Computed values

[r²SCAN] Ca₅Sn₂As (I4/mcm): average Bader volume per Ca atom = 17.0 Å³, average Bader volume per Sn atom = 46.8 Å³, average Bader volume per As atom = 52.1 Å³
[r²SCAN] MgPtGe₂ (Cmcm): unscreened free-electron (Drude) plasma energy = 4.63 eV, smallest eigenvalue of the unscreened plasma frequency tensor = 4.34 eV, first (lowest) plasmon energy = 17.05 eV, Q_LSP (−ε′/ε″) at 633 nm = 0.01, solar absorptance at zero transmittance = 40 %, luminous transmittance of a 10 nm thick film = 21 %
[HSE06] C4H2BrIN2 (Pnma): computed minimum direct band gap = 4.05 eV, computed band gap including spin-orbit coupling = 3.83 eV, computed E_g^dir (with SOC) = 4.00 eV
[r²SCAN] MgZnAl2 (Pnma): first-neighbor distance r(Zn–Al) = 2.58 Å, first-neighbor distance r(Mg–Zn) = 2.67 Å
[r²SCAN] CaLa₃Pd₄ (Im3̄m): modulus of elasticity in shear = 20.4 GPa, E = 55.8 GPa, negative ratio of transverse to axial strain = 0.37, density ρ = 7.67 g/cm³, hydrostatic bulk modulus = 71.7 GPa, universal anisotropy = 0.37
[r²SCAN] MgRuPtGa (F4̄3m): number of 4p electrons per gallium atom in filled states = 2.5, centroid of the occupied Ga 4p PDOS (E_F = 0) = -3.87 eV
[r²SCAN] K₃Na₄Hg₄ (Immm): average Bader volume per K atom = 26.5 Å³, average Bader volume per Na atom = 13.8 Å³, average Bader volume per Hg atom = 62.1 Å³
[r²SCAN] Pd₂Cu₄Au₃ (C2/m): computed band gap including spin-orbit coupling = 0.00 eV